Computed values

formula; space group; system; method; remark; result
Cs2TlAsI6; R-3; -; HSE06 hybrid DFT; -; calculated least direct gap 1.14 eV
HgZnVO4(OH); Pnma; -; r2SCAN+rVV10; -; "change of the mean refractive index with pressure 11.84 10⁻³ per GPa; largest stress-optic coefficient 7.57 per TPa; largest acousto-optic figure of merit for longitudinal sound 17.3 10⁻¹⁵ s³/kg; largest Brillouin figure n⁷p²/ρv 574 10⁻⁹ m² s/kg"
NaZr2TiN4; Cmmm; -; a learned potential, quasi-harmonic to first order, on a structure that the potential relaxed and DFT didn't; -; "mean linear thermal expansion at 300 K by a learned potential 8.4 10⁻⁶/K; mean linear thermal expansion from 300 to 1000 K by a learned potential 9.7 10⁻⁶/K; mean Grüneisen parameter at 300 K by a learned potential 2.01; thermal pressure coefficient at 300 K by a learned potential 5.61 MPa/K; thermal expansion along a at 300 K by a learned potential 8.9 10⁻⁶/K; thermal expansion along b at 300 K by a learned potential 6.9 10⁻⁶/K"
PbDyCuS3; Pnma; -; r2SCAN meta-GGA; -; formation energy -1.31 eV/atom
scheelite-type SrMoO4; I41/a; -; r2SCAN meta-GGA; -; net magnetic moment 0.00 μB/atom
ReTe2 (rhenium ditelluride); P21/c; element: Te; r2SCAN+rVV10, harmonic; -; "lowest optical phonon at Γ (negative if imaginary) by r2SCAN 86 cm⁻¹; highest phonon at Γ without the LO shift by r2SCAN 243 cm⁻¹; lowest phonon among the waves that double the cell (negative if imaginary) by r2SCAN 60 cm⁻¹; most imaginary phonon (negative, or 0 if there is none) by r2SCAN 0 cm⁻¹; top of the phonon spectrum by r2SCAN 259 cm⁻¹; mean phonon frequency by r2SCAN 159 cm⁻¹"
LiAlS2 (lithium aluminum disulfide); Pmc21; -; r2SCAN meta-GGA; -; volume 19.7 Å³/atom
GeAs2Te4; R-3m; -; optB86b-vdW; -; calculated band gap 0.24 eV
NaLiAs2; P21/c; -; HSE06 hybrid DFT; -; calculated least direct gap 1.07 eV
Ca4Pt7Ge6; Im-3m; -; a learned potential, Reuss's bound at 300 K, on a structure that the potential relaxed and DFT didn't; -; Reuss bulk modulus at 300 K by a learned potential 115.2 GPa
Sr2BiTaO6; P21/c; -; a calculation of effective masses (r2SCAN on HSE06's structure, without spin-orbit coupling); -; "mean hole mass in r2SCAN 0.59 mₑ; density-of-states mass of the electrons 0.55 mₑ; electron mass in the lightest direction 0.52 mₑ; electron mass in the heaviest direction 0.71 mₑ; electrons' distance to the next band at their edge 0.25 eV; density-of-states mass of the holes 1.01 mₑ"
NaAlSiS4; I-4; -; r2SCAN meta-GGA; -; formation energy -1.14 eV/atom
ZrIn3; I4/mmm; -; r2SCAN, for the best-conducting or the mean polarisation; -; energy of the lowest plasmon for the best-conducting or the mean polarisation 12.91 eV
LiRhF4; Cmmm; -; r2SCAN meta-GGA; -; net magnetic moment 0.00 μB/atom
YCuO2; P4/nmm; -; r2SCAN meta-GGA; -; net magnetic moment 0.00 μB/atom
K2Cd2SnSb; P-6m2; -; r2SCAN meta-GGA; the magnetic order is undecided; net magnetic moment 0.10 μB/atom